When rock-salt rubidium fluoride (001) (11.2-Å-thick slab) is calculated with PBEsol, the VBM depth below vacuum is 5.7 eV. We ran HSEsol on c-elemental silicon (111) (film thickness: 15.8 Å, termination: H) and found that its VBM depth below vacuum is 5.1 eV. When cubic disodium oxide (111) in Fm$\bar{3}$m, No. 225 (19.2-Å-thick slab) is calculated with r2SCAN, the VBM depth below vacuum is 3.2 eV. When tetragonal ordered In$_{0.4}$Ga$_{0.6}$P$_{0.2}$As$_{0.8}$ (100) in I$\bar{4}$m2, No. 119 (8.2-Å-thick slab) is calculated with PBEsol, the VBM depth below vacuum is 4.9 eV.